Formula	Space group	Method	Remark	net spin moment [Bohr magnetons per atom]
CsLaCdSe₃ (cesium lanthanum cadmium selenide)	No. 63	r²SCAN+rVV10	-	0.00
NiSn2	Fm-3m	r²SCAN+rVV10	-	0.00
Gd₃O₄Br	No. 123	r2SCAN	the magnetic order is undecided	0.88
Mg₃ZnO₄ (magnesium zinc oxide)	No. 221	r2SCAN	-	0.00
Cs₃Cu₅O₄ (cesium copper oxide)	No. 12	r²SCAN+rVV10	-	0.00
TlAlSe2	I4/mcm	HSE06+D3	-	0.00
potassium lutetium sulfide (KLuS₂)	No. 166	r2SCAN	-	0.00
tungsten tetraboride (WB₄)	No. 194	r2SCAN	-	0.00